Calculated properties

compound; symmetry; system; functional; remark; result
monoclinic Sr₃BaN₂FBr; P2/m; -; WC; doubtful: it includes the strain energy of another functional's geometry; mixing energy relative to Ba₄N₂FBr and Sr₄N₂FBr in the R-3m structure 11.70 meV per atom
tetragonal CuCoTi₆; I4/mmm; -; EAM (force field); -; volume per atom 16.1 Å³ per atom
Ti2NbRh3; P4/mmm; neutral Nb vacancy, 24-atom cell, from the pure elements; PBEsol; -; defect formation energy 2.36 eV
trigonal InSc₄YN₆; P3m1; -; RS-DDH; -; "computed width of the largest electronic gap close to EF 1.191 eV; computed ε(lowest unoccupied) − ε(highest occupied) 1.191 eV"
tetragonal Al₄CoRu₃; P4/mmm; -; r2SCAN; -; "lattice parameter a 2.950 angstrom; c 11.78 angstrom"
tetragonal BiGa₄Au₃Sr₂; P-4m2; neutral gold vacancy (8-fold site), 30-atom supercell; HSE12s; -; electronic density of states near the Fermi level (within about 0.4 eV) 0.313 states/eV per atom
tetragonal AgCa₂; I4/mcm; (101) facet, 12.2 Å thick layer; HSEsol+SOC; -; computed bandgap 0.00 eV
cubic Mn₁₁Si₅; Pm-3m; neutral manganese vacancy (next to 8 Mn), 32-atom supercell; PBEsol+DMFT; -; "long-time d-shell moment in the paramagnet (maximum over sites) 2.333 Bohr magnetons; highest instantaneous on-site magnetic moment of the d electrons 2.777 Bohr magnetons"
Ni2InTe; Pbcm; neutral Te-on-In antisite, 32-atom cell; LDA; -; electronic density of states near the Fermi level (within about 0.4 eV) 0.586 states/eV per atom
hexagonal AlPtMg₂; P6₃/mmc; -; EAM (force field); -; frequency of the lowest Γ-point optical mode (negative values denote imaginary frequencies) -36.00 cm-1
tetragonal ZrMg₁₄Ca; P4/mmm; neutral magnesium vacancy (site 2 of 5), relative to the pure elements, supercell of 32 atoms; MACE-MPA-0 (machine-learned potential); -; defect formation energy 0.84 eV
cubic AgPdY₂; Fm-3m; zinc replacing silver, site fraction 1/8; r²SCAN+SOC; -; electronic density of states near the Fermi level (within about 0.4 eV) 0.636 states/eV per atom
monoclinic Zn₃HgSSe₃; Cm; (010) facet, 4.0 Å thick layer; HSE06; -; computed min. direct gap 2.968 eV
beta-indium(II) selenide; -; two-dimensional crystal, 2L; r²SCAN+rVV10; -; electron effective mass 0.17 m0
orthorhombic VTaGe; Pnma; (010) facet, 3.4 Å thick layer; PBEsol; -; WF 4.15 eV
hexagonal triiron silicide; P6₃/mmc; -; r2SCAN; doubtful; μ_orb of the most magnetic element 0.045 Bohr magnetons